Calculated properties

B1 Li3 N2 (#14)
functional: HSE06
high-frequency relative permittivity: 3.49
RI: 1.87
birefringence magnitude: 0.150
reflectance R (hν < Eg): 0.092
αel: 6.03 Å³ per formula unit